Computed values

* Mn_Al defect at the Σ9 (221)[1-10] symmetric tilt GB in CsCl-type RuAl, 3.75 solute atoms per nm²: PBEsol + Landauer transport (remark: the same calculation in r2SCAN missed its lab check on pure metals' clean boundaries; the solute hardly binds there; the solute's site lies off the boundary plane; what a magnetic solute adds depends strongly on the functional; may not be converged) spin-up resistance-area product 2.50 fΩ m², spin-down specific resistance 2.04 fΩ m²
* Mn at the Σ9 (114)[1-10] symmetric tilt grain boundary in fcc Ir, substituting for Ir, 3.19 solute atoms per nm²: r2SCAN + Landauer transport (remark: this method missed its lab check on pure metals' clean boundaries; a lower structure may exist; what a magnetic solute adds depends strongly on the functional; may not be converged) spin-up resistance-area product 1.30 fΩ m², spin-down specific resistance 1.33 fΩ m²
* Σ17 (223) twin boundary in B20 CoSi: LDA + Landauer transport (remark: the same calculation in r2SCAN missed its lab check on pure metals' clean boundaries; a lower structure may exist; sensitive to the cell, as the crystal has few channels; its magnetic state is unsure) spin-up resistance-area product 35.2 fΩ m², spin-down specific resistance 35.2 fΩ m²